Simulation summary

Crystal & Space group & Method & Result \\
\hline
W$_{2}$CrLi$_{4}$SbO$_{12}$ & P1 & r2SCAN+U & mean atoms-in-molecules (AIM) basin volume for Li 3.0 Å³; mean atoms-in-molecules (AIM) basin volume for Cr 7.6 Å³; mean atoms-in-molecules (AIM) basin volume for W 8.5 Å³; mean atoms-in-molecules (AIM) basin volume for Sb 8.6 Å³; mean atoms-in-molecules (AIM) basin volume for O 12.9 Å³ \\
FeYGe$_{3}$ & I4mm & r²SCAN & mean atoms-in-molecules (AIM) basin volume for Y 15.8 Å³; mean atoms-in-molecules (AIM) basin volume for Fe 14.0 Å³; mean atoms-in-molecules (AIM) basin volume for Ge 19.6 Å³ \\
GaIn$_{2}$Zn & P4/mmm & r²SCAN & mean atoms-in-molecules (AIM) basin volume for Zn 18.0 Å³; mean atoms-in-molecules (AIM) basin volume for In 22.8 Å³; mean atoms-in-molecules (AIM) basin volume for Ga 20.9 Å³ \\
CrMoWV & F$\bar{4}$3m & r²SCAN & mean atoms-in-molecules (AIM) basin volume for V 10.5 Å³; mean atoms-in-molecules (AIM) basin volume for W 18.0 Å³; mean atoms-in-molecules (AIM) basin volume for Mo 16.4 Å³; mean atoms-in-molecules (AIM) basin volume for Cr 12.1 Å³ \\
La$_{2}$SrB$_{18}$ & P4/mmm & r²SCAN & mean atoms-in-molecules (AIM) basin volume for Sr 16.6 Å³; mean atoms-in-molecules (AIM) basin volume for La 19.8 Å³; mean atoms-in-molecules (AIM) basin volume for B 8.9 Å³ \\
Cs2KLaCl6 & P21/c & r2SCAN+rVV10 & mean atoms-in-molecules (AIM) basin volume for Cs 40.1 Å³; mean atoms-in-molecules (AIM) basin volume for K 20.4 Å³; mean atoms-in-molecules (AIM) basin volume for La 20.5 Å³; mean atoms-in-molecules (AIM) basin volume for Cl 38.1 Å³ \\
Sc2PtAuGe2 & P3m1 & r²SCAN & mean atoms-in-molecules (AIM) basin volume for Sc 11.0 Å³; mean atoms-in-molecules (AIM) basin volume for Pt 24.9 Å³; mean atoms-in-molecules (AIM) basin volume for Au 25.0 Å³; mean atoms-in-molecules (AIM) basin volume for Ge 18.3 Å³ \\
C$_{15}$H$_{10}$CsNO$_{5}$ & P2$_{1}$ & r2SCAN+rVV10 & mean atoms-in-molecules (AIM) basin volume for Cs 36.4 Å³; mean atoms-in-molecules (AIM) basin volume for C 9.0 Å³; mean atoms-in-molecules (AIM) basin volume for O 17.3 Å³; mean atoms-in-molecules (AIM) basin volume for N 10.9 Å³; mean atoms-in-molecules (AIM) basin volume for H 6.1 Å³ \\
InIr$_{2}$Mg$_{2}$Sc$_{5}$ & P4/mbm & r²SCAN & mean atoms-in-molecules (AIM) basin volume for Sc 13.4 Å³; mean atoms-in-molecules (AIM) basin volume for Mg 18.1 Å³; mean atoms-in-molecules (AIM) basin volume for Ir 39.6 Å³; mean atoms-in-molecules (AIM) basin volume for In 39.9 Å³ \\
NaNb$_{2}$O$_{8}$As & P2$_{1}$/c & r²SCAN & mean atoms-in-molecules (AIM) basin volume for Na 9.2 Å³; mean atoms-in-molecules (AIM) basin volume for Nb 9.4 Å³; mean atoms-in-molecules (AIM) basin volume for As 7.4 Å³; mean atoms-in-molecules (AIM) basin volume for O 15.1 Å³ \\
La2MgZn3In4 & P-4m2 & r²SCAN & mean atoms-in-molecules (AIM) basin volume for La 25.4 Å³; mean atoms-in-molecules (AIM) basin volume for Mg 7.5 Å³; mean atoms-in-molecules (AIM) basin volume for Zn 20.5 Å³; mean atoms-in-molecules (AIM) basin volume for In 29.1 Å³ \\
Ag$_{2}$MgLa & Amm2 & r²SCAN & mean atoms-in-molecules (AIM) basin volume for Mg 10.8 Å³; mean atoms-in-molecules (AIM) basin volume for La 24.7 Å³; mean atoms-in-molecules (AIM) basin volume for Ag 31.9 Å³ \\
Ti$_{8}$NaO$_{13}$ & P1 & r2SCAN+U & mean atoms-in-molecules (AIM) basin volume for Na 10.0 Å³; mean atoms-in-molecules (AIM) basin volume for Ti 8.1 Å³; mean atoms-in-molecules (AIM) basin volume for O 13.9 Å³ \\
ScGeMoO$_{6}$ & P4$_{2}$nm & r2SCAN+U & mean atoms-in-molecules (AIM) basin volume for Sc 8.2 Å³; mean atoms-in-molecules (AIM) basin volume for Ge 6.2 Å³; mean atoms-in-molecules (AIM) basin volume for Mo 9.4 Å³; mean atoms-in-molecules (AIM) basin volume for O 12.2 Å³ \\
Ba2PdCl6 & P21/c & r2SCAN+rVV10 & mean atoms-in-molecules (AIM) basin volume for Ba 25.9 Å³; mean atoms-in-molecules (AIM) basin volume for Pd 17.9 Å³; mean atoms-in-molecules (AIM) basin volume for Cl 29.9 Å³ \\
NiCa & Cmcm & r²SCAN & mean atoms-in-molecules (AIM) basin volume for Ca 15.8 Å³; mean atoms-in-molecules (AIM) basin volume for Ni 27.9 Å³ \\
Cs2LiPuAt6 & Fm-3m & r2SCAN+rVV10 & mean atoms-in-molecules (AIM) basin volume for Cs 44.7 Å³; mean atoms-in-molecules (AIM) basin volume for Li 4.2 Å³; mean atoms-in-molecules (AIM) basin volume for Pu 23.3 Å³; mean atoms-in-molecules (AIM) basin volume for At 57.9 Å³ \\
Sn$_{3}$La$_{5}$Br & P6$_{3}$/mcm & r²SCAN & mean atoms-in-molecules (AIM) basin volume for La 26.1 Å³; mean atoms-in-molecules (AIM) basin volume for Sn 43.0 Å³; mean atoms-in-molecules (AIM) basin volume for Br 28.0 Å³ \\
solongoite (Ca$_{2}$B$_{3}$O$_{8}$H$_{4}$Cl) & - & r²SCAN & mean atoms-in-molecules (AIM) basin volume for Ca 11.8 Å³; mean atoms-in-molecules (AIM) basin volume for H 2.1 Å³; mean atoms-in-molecules (AIM) basin volume for B 1.3 Å³; mean atoms-in-molecules (AIM) basin volume for O 14.4 Å³; mean atoms-in-molecules (AIM) basin volume for Cl 28.8 Å³ \\
Au$_{4}$Ag$_{2}$CaGe & R$\bar{3}$m & r²SCAN & mean atoms-in-molecules (AIM) basin volume for Ca 12.2 Å³; mean atoms-in-molecules (AIM) basin volume for Ag 17.6 Å³; mean atoms-in-molecules (AIM) basin volume for Au 22.1 Å³; mean atoms-in-molecules (AIM) basin volume for Ge 15.2 Å³ \\
Ga$_{2}$Pt$_{2}$Ba & P2$_{1}$/c & r²SCAN & mean atoms-in-molecules (AIM) basin volume for Ba 27.4 Å³; mean atoms-in-molecules (AIM) basin volume for Pt 26.6 Å³; mean atoms-in-molecules (AIM) basin volume for Ga 17.0 Å³ \\
Sn3AsSCl & P21/m & r2SCAN+rVV10 & mean atoms-in-molecules (AIM) basin volume for Sn 24.6 Å³; mean atoms-in-molecules (AIM) basin volume for As 26.9 Å³; mean atoms-in-molecules (AIM) basin volume for S 27.5 Å³; mean atoms-in-molecules (AIM) basin volume for Cl 28.8 Å³ \\
GaCu$_{4}$Sc & F$\bar{4}$3m & r²SCAN & mean atoms-in-molecules (AIM) basin volume for Sc 10.7 Å³; mean atoms-in-molecules (AIM) basin volume for Cu 13.4 Å³; mean atoms-in-molecules (AIM) basin volume for Ga 17.2 Å³ \\
Pa2H5 & Ibam & r²SCAN & mean atoms-in-molecules (AIM) basin volume for Pa 20.1 Å³; mean atoms-in-molecules (AIM) basin volume for H 5.8 Å³ \\
TaTl$_{2}$RbSe$_{4}$ & I$\bar{4}$2m & r2SCAN+rVV10 & mean atoms-in-molecules (AIM) basin volume for Rb 27.0 Å³; mean atoms-in-molecules (AIM) basin volume for Tl 31.9 Å³; mean atoms-in-molecules (AIM) basin volume for Ta 16.1 Å³; mean atoms-in-molecules (AIM) basin volume for Se 36.8 Å³ \\
C$_{21}$H$_{24}$O$_{11}$ & P1 & r2SCAN+rVV10 & mean atoms-in-molecules (AIM) basin volume for C 8.2 Å³; mean atoms-in-molecules (AIM) basin volume for H 6.2 Å³; mean atoms-in-molecules (AIM) basin volume for O 16.2 Å³ \\
VPbKO$_{4}$ & Pnma & r²SCAN & mean atoms-in-molecules (AIM) basin volume for K 18.5 Å³; mean atoms-in-molecules (AIM) basin volume for Pb 22.3 Å³; mean atoms-in-molecules (AIM) basin volume for V 7.5 Å³; mean atoms-in-molecules (AIM) basin volume for O 16.1 Å³ \\
Mg3Pd12Al & P4/mmm & r²SCAN & mean atoms-in-molecules (AIM) basin volume for Mg 5.4 Å³; mean atoms-in-molecules (AIM) basin volume for Pd 18.1 Å³; mean atoms-in-molecules (AIM) basin volume for Al 7.0 Å³ \\
AuSiAs & C2 & r²SCAN & mean atoms-in-molecules (AIM) basin volume for Au 25.6 Å³; mean atoms-in-molecules (AIM) basin volume for Si 14.5 Å³; mean atoms-in-molecules (AIM) basin volume for As 21.9 Å³ \\
Mn$_{2}$Ca$_{3}$O$_{7}$ & Cmc2$_{1}$ & r2SCAN+U & mean atoms-in-molecules (AIM) basin volume for Ca 11.3 Å³; mean atoms-in-molecules (AIM) basin volume for Mn 6.5 Å³; mean atoms-in-molecules (AIM) basin volume for O 12.3 Å³ \\
Li2LaAlH8 & P-1 & r²SCAN & mean atoms-in-molecules (AIM) basin volume for Li 3.5 Å³; mean atoms-in-molecules (AIM) basin volume for La 20.6 Å³; mean atoms-in-molecules (AIM) basin volume for Al 4.4 Å³; mean atoms-in-molecules (AIM) basin volume for H 10.5 Å³ \\
Os2OCl8 & C2/m & r2SCAN+rVV10 & mean atoms-in-molecules (AIM) basin volume for Os 12.7 Å³; mean atoms-in-molecules (AIM) basin volume for O 12.6 Å³; mean atoms-in-molecules (AIM) basin volume for Cl 28.9 Å³ \\